Calculated properties

With OFR2, we obtain for H_i[0] in MoTa8 in I4/mmm (27-atom host supercell) a mean density of states in a window of roughly ±0.4 eV centred on EF of 1.132 states/eV per atom.